First-principles data

With DD-PBE0 on HSE06 geometries, we obtain for the hydrogen-nitrogen pair (H_i–N_O) in monoclinic HfO2 in P21/c, No. 14 (charge -1, spin 1/2, on the O site with 3 Hf at a mean 2.08 Å, about C1 symmetry, nucleus: O with 4 Hf at 2.11 to 2.26 Å, 2.2 Å from the atom with the most spin) (remark: this charge is never the stable one) an isotropic ¹⁷O hyperfine coupling a of -1.08 MHz, an axial ¹⁷O hyperfine coupling b (A∥ = a + 2b) of -5.88 MHz, a quadrupole coupling eQVzz/h of ¹⁷O of -0.39 MHz and a net spin on the atom (in its Voronoi cell) of 0.080 electrons. With HSE06 hybrid DFT, we obtain for Au on Si's site in α-quartz SiO2 in P3221 (charge 0, spin 1/2, about C1 symmetry, nucleus: O with 1 Si at 1.61 Å and 1 Au at 1.92 Å, part of the defect, 2.64 Å from the atom with the most spin) an isotropic ¹⁷O hyperfine coupling a of -2.02 MHz, an axial ¹⁷O hyperfine coupling b (A∥ = a + 2b) of -1.85 MHz, a quadrupole coupling eQVzz/h of ¹⁷O of -8.50 MHz, a field-gradient asymmetry η of 0.51, a net spin on the atom (in its Voronoi cell) of 0.004 electrons and a net p spin on the atom (in its PAW sphere) of 0.005 electrons. Calculations on C on Al's site next to interstitial O in alpha-Al2O3 in R-3c (charge +2, spin 1/2, about C1 symmetry, nucleus: O with 3 Al at 1.86 to 1.93 Å and 1 O at 2.08 Å, with the most spin) with PBEsol on HSE06 geometries yield an isotropic ¹⁷O hyperfine coupling a of -37.4 MHz, an axial ¹⁷O hyperfine coupling b (A∥ = a + 2b) of -95.6 MHz, a quadrupole coupling eQVzz/h of ¹⁷O of -8.46 MHz and a net spin on the atom (in its Voronoi cell) of 0.592 electrons.